Computed values

With DFT-PBEsol, we obtain for the band of the antisymmetric C-H stretch of CH3 bonded to O (6 modes per cell) at the reacting site before the step O-Hf(OMe)3* → O-HfH(OMe)2* + H2C=O (earlier: Hf(OMe)4 monomer binds at O-H and loses OMe as MeOH) on α-cristobalite SiO2(101) with 4.9 single silanols per nm² (1.6 nm² cell) a mean length of the stretching bonds of 1.106 Å.